{"compound": "alpha-alumina", "system": "Y_Al-Zr_Al associate, most stable geometry for each charge state", "method": "HSE06 hybrid DFT", "remark": "the supercell may bias an open shell's anisotropy; not checked against measurements", "ΔE^f (q = 0, hydrostatic, ΔV/V0 = -1.5%) [meV]": 628, "ΔE^f (q = 0, hydrostatic, ΔV/V0 = +1.5%) [meV]": -609, "change in defect formation energy at -2% biaxial strain in the (001) plane for charge state 0 [meV]": 1649, "change in defect formation energy at +2% biaxial strain in the (001) plane for charge state 0 [meV]": -1559, "strain-induced shift in formation energy for the lowest-energy defect orientation, uniaxial stress along [100], -1% strain, q = 0 [meV]": 281, "strain-induced shift in formation energy for the lowest-energy defect orientation, uniaxial stress along [100], +1% strain, q = 0 [meV]": -281}
{"compound": "4H-silicon carbide", "system": "B_Si-Va_Si associate, most stable geometry for each charge state", "method": "HSE06 hybrid DFT", "remark": "the spin is unsure; the pair may not be bound; not checked against measurements", "ΔE^f (q = -2, EF = Ev, hydrostatic, ΔV/V0 = -1.5%) [meV]": -86, "ΔE^f (q = -2, EF = Ev, hydrostatic, ΔV/V0 = +1.5%) [meV]": 68, "formation enthalpy change of the defect in charge state -2 with -2% equibiaxial strain in the (001) plane, Fermi energy at the valence-band edge [meV]": -411, "formation enthalpy change of the defect in charge state -2 with +2% equibiaxial strain in the (001) plane, Fermi energy at the valence-band edge [meV]": -120, "ΔE_form (-1% strain, uniaxial stress ∥ [100], q = -2, EF at VBM, most stable orientation) [meV]": -204, "ΔE_form (+1% strain, uniaxial stress ∥ [100], q = -2, EF at VBM, most stable orientation) [meV]": -79}